A surface Hf atom (bonded to 6 O, and to O of the adsorbate; 1.1 Å below the adsorbate-free surface's top heavy atom) beside reacted acetic acid (split into C2H3O2 (on Hf) and H (on O)) on hydroxylated monoclinic HfO2(001), with 7.6 bridging OH per nm² (coverage 0.95 per nm²) was studied in r2SCAN ΔSCF on r2SCAN+rVV10 geometries (remark: its lab check passed, but had no case like this; other products may be lower; less sure for a transition metal in a compound), where its Hf 4f7/2 binding energy shift relative to the substrate peak equals 0.37 eV, its initial-state Hf 4f7/2 chemical shift referenced to the substrate signal equals 0.16 eV and its screening component of the substrate-referenced hafnium 4f7/2 binding-energy shift equals 0.21 eV.